{"compound": "MnO2", "space_group": "P42nm", "system": "+0.5% axial strain in the [110] direction", "method": "PET-OMat-S (machine-learned potential)", "elastic strain energy [meV/atom]": 0.301, "uniaxial stress (+ tensile, − compressive) [GPa]": 1.879}
{"compound": "MgSnN2", "space_group": "P3m1", "system": "biaxial ε_∥ = -3%, (0001) plane", "method": "MACE-MPA-0+D3(BJ) (machine-learned potential)", "elastic strain energy [meV/atom]": 21.27, "mean biaxial stress (tension positive) [GPa]": -8.423}
{"compound": "Al4P3As", "space_group": "I-42m", "system": "+1% biaxial strain in the (001) plane, other dimensions held", "method": "GFN1-xTB (tight binding)", "elastic strain energy [meV/atom]": 2.019, "mean biaxial stress (tension positive) [GPa]": 1.465}
{"compound": "Co2AgPd", "space_group": "P2/m", "system": "+0.5% axial strain in the [001] direction", "method": "PET-OMat-S (machine-learned potential)", "elastic strain energy [meV/atom]": 0.165, "uniaxial stress (+ tensile, − compressive) [GPa]": 0.769}
{"compound": "Cu2ZnSnSSe3", "space_group": "Cm", "system": "biaxial ε_∥ = +1%, (001) plane", "method": "PBE+D3", "elastic strain energy [meV/atom]": 0.572, "mean biaxial stress (tension positive) [GPa]": 0.699}
{"compound": "MnPt6Ni5", "space_group": "P4/mmm", "system": "(001)-plane biaxial strain: +2%, cell clamped out of plane", "method": "PBE", "remark": "doubtful", "elastic strain energy [meV/atom]": 13.81}
{"compound": "RuNiGe2", "space_group": "Pmc21", "system": "biaxial ε_∥ = +2.4%, (001) plane", "method": "PET-OMat-S (machine-learned potential)", "elastic strain energy [meV/atom]": 10.67, "mean biaxial stress (tension positive) [GPa]": 4.946}
{"compound": "Ta2Nb4AsP5", "space_group": "Cm", "system": "-2% axial strain in the [010] direction", "method": "r2SCAN", "elastic strain energy [meV/atom]": 5.206, "uniaxial stress (+ tensile, − compressive) [GPa]": -5.143}
{"compound": "PbSiAs2", "space_group": "R3m", "system": "biaxial ε_∥ = -1.5%, (0001) plane", "method": "MACE-MPA-0+D3(BJ) (machine-learned potential)", "elastic strain energy [meV/atom]": 1.418, "mean biaxial stress (tension positive) [GPa]": -0.540}
{"compound": "C", "system": "atomically thin sheet, isotropic in-plane strain of -1.5%", "method": "rVV10", "elastic strain energy [meV/atom]": 15.85, "mean normal membrane stress (tension positive) [N/m]": -6.588}
{"compound": "FeCoPtNi", "space_group": "Pmmm", "system": "(001)-plane biaxial strain: +1.5%, cell clamped out of plane", "method": "EAM (force field)", "elastic strain energy [meV/atom]": 6.031, "mean biaxial stress (tension positive) [GPa]": 5.316}
{"compound": "ordered Ba0.5Sr0.5Zr0.5Ti0.5O3", "space_group": "Pmmm", "system": "uniaxial [010] strain of -2.4%, laterally clamped", "method": "CHGNet 0.3.0 (machine-learned potential)", "elastic strain energy [meV/atom]": 6.827, "uniaxial stress (+ tensile, − compressive) [GPa]": -6.771}
{"compound": "ilmenite-type ZnSiO3", "space_group": "R-3", "system": "-1.5% axial strain in the [1-100] direction", "method": "rigid-ion Morse (force field)", "elastic strain energy [meV/atom]": 1.607, "uniaxial stress (+ tensile, − compressive) [GPa]": -4.020}
{"compound": "CsCl-type MnPd", "system": "biaxial ε_∥ = +1%, (001) plane", "method": "SevenNet-l3i5 (machine-learned potential)", "elastic strain energy [meV/atom]": 0.077, "mean biaxial stress (tension positive) [GPa]": 0.130}
{"compound": "V2CO", "space_group": "R-3m", "system": "biaxial ε_∥ = +2%, (0001) plane", "method": "r2SCAN", "remark": "doubtful: it includes the strain energy of another functional's geometry", "elastic strain energy [meV/atom]": 3.993}
{"compound": "AgAlSSe", "space_group": "R3m", "system": "biaxial ε_∥ = +1.5%, (0001) plane", "method": "PBEsol", "elastic strain energy [meV/atom]": 3.162, "mean biaxial stress (tension positive) [GPa]": 1.533}
{"compound": "ordered In0.5Ga0.5Se0.5Te0.5", "system": "atomically thin sheet, isotropic in-plane strain of +1.2%", "method": "PET-MAD-S 1.6 (machine-learned potential)", "elastic strain energy [meV/atom]": 2.137, "mean normal membrane stress (tension positive) [N/m]": 0.781}
{"compound": "TiO2", "space_group": "Pnma", "system": "+2% biaxial strain in the (010) plane, other dimensions held", "method": "GFN1-xTB (tight binding)", "remark": "doubtful: it relaxed to a cell whose proportions differ from the given one's by over 8%", "elastic strain energy [meV/atom]": 6.894, "mean biaxial stress (tension positive) [GPa]": 3.721}
{"compound": "Pb3CdSSe3", "space_group": "R3m", "system": "biaxial ε_∥ = +1%, (0001) plane", "method": "PET-OMAD-S (machine-learned potential)", "elastic strain energy [meV/atom]": 1.089, "mean biaxial stress (tension positive) [GPa]": 0.657}
{"compound": "SnGeTe2", "space_group": "Pmn21", "system": "+1.6% biaxial strain in the (010) plane", "method": "rVV10", "elastic strain energy [meV/atom]": 3.448, "mean biaxial stress (tension positive) [GPa]": 1.046}
{"compound": "PdCrO2", "space_group": "C2/m", "system": "+3% axial strain in the [010] direction", "method": "PET-OMat-S (machine-learned potential)", "remark": "doubtful: it relaxed to a cell whose proportions differ from the given one's by over 8%", "elastic strain energy [meV/atom]": 5.740, "uniaxial stress (+ tensile, − compressive) [GPa]": 5.141}
{"compound": "Sr2HfTiO6", "space_group": "P4/mmm", "system": "+3% biaxial strain in the (110) plane", "method": "PBE", "elastic strain energy [meV/atom]": 24.94, "mean biaxial stress (tension positive) [GPa]": 9.395}
{"compound": "InGaPAs", "space_group": "P3m1", "system": "-2.4% biaxial strain in the (0001) plane", "method": "LDA", "elastic strain energy [meV/atom]": 13.37, "mean biaxial stress (tension positive) [GPa]": -3.921}
{"compound": "cubic Na3SbSe4", "system": "biaxial ε_∥ = +2%, (001) plane", "method": "MACE-MPA-0 (machine-learned potential)", "elastic strain energy [meV/atom]": 2.456, "mean biaxial stress (tension positive) [GPa]": 0.706}
{"compound": "B2 LuAu", "space_group": "Pm-3m", "system": "(001)-plane biaxial strain: +3%, cell clamped out of plane", "method": "LAK", "remark": "doubtful", "elastic strain energy [meV/atom]": 18.13}
{"compound": "ordered MoTe1.75S0.25", "space_group": "Cm", "system": "biaxial ε_∥ = +1.5%, (001) plane", "method": "rev-vdW-DF2", "elastic strain energy [meV/atom]": 2.764, "mean biaxial stress (tension positive) [GPa]": 1.246}
{"compound": "2H-WSe2", "system": "biaxial ε_∥ = +1%, (0001) plane", "method": "PET-MAD-S 1.6+D3(BJ) (machine-learned potential)", "elastic strain energy [meV/atom]": 2.897, "mean biaxial stress (tension positive) [GPa]": 2.193}
{"compound": "CsCl-type NdCd", "system": "biaxial ε_∥ = +1%, (110) plane", "method": "SevenNet-l3i5 (machine-learned potential)", "elastic strain energy [meV/atom]": 1.441, "mean biaxial stress (tension positive) [GPa]": 0.786}
{"compound": "PbSnO2", "system": "sheet, +0.75% uniaxial strain along a shortest lattice vector", "method": "MACE-MPA-0 (machine-learned potential)", "elastic strain energy [meV/atom]": 0.006, "2D uniaxial stress σ (positive in tension) [N/m]": 0.006}
{"compound": "MnFe2Ni3", "space_group": "Pmma", "system": "-0.75% axial strain in the [001] direction", "method": "PET-OMat-S (machine-learned potential)", "elastic strain energy [meV/atom]": 0.169, "uniaxial stress (+ tensile, − compressive) [GPa]": -0.654}
{"compound": "Fe2Co3Ni3", "space_group": "Pmc21", "system": "applied [001]–[010] shear of +3.6%", "method": "MACE-MPA-0 (machine-learned potential)", "elastic strain energy [meV/atom]": 2.267, "shearing stress [GPa]": 1.824}
{"compound": "Pt10AuAlP2", "space_group": "Pmmm", "system": "biaxial ε_∥ = +0.75%, (001) plane", "method": "MACE-MPA-0 (machine-learned potential)", "elastic strain energy [meV/atom]": 1.081, "mean biaxial stress (tension positive) [GPa]": 1.457}